Simulation summary

When ScInN2 (R-3m) is calculated with DFT (PBEsol), the cell volume per atom is 11.8 Å³ per atom.
We ran DFT (PBE) on YCrGe2 (Cmcm) (remark: doubtful: it includes the strain energy of another functional's geometry) and found that its ΔH$_{f}$ is -0.29 eV per atom.
When rhombohedral NbBSi$_{2}$ (R3m) is calculated with PET-OMat-S (machine-learned potential) (remark: doubtful: it relaxed to a cell whose proportions differ from the given one's by over 8%), the cell volume per atom is 13.8 Å³ per atom.
We ran rVV10 on Sr2CoWS6 (Fm-3m) and found that its calculated bandgap is 0.00 eV.